Formula	Space group	Case	Method	Remark	Result	expt.
adsorbed CH4 on clean InP(110)	-	coverage 0.68 per nm², intact	r2SCAN+rVV10	this method missed its lab check	adsorption energy, defined as E(adsorbate/surface) − E(surface) − E(free adsorbate) -0.23 eV	-
Mo	Im-3m	(312) surface, unreconstructed, vicinal to (211)	DFT-PBEsol	not checked against measurements	electron work function 4.3 eV	Mo (bcc, Im-3m): work function 4.3 eV (approximate)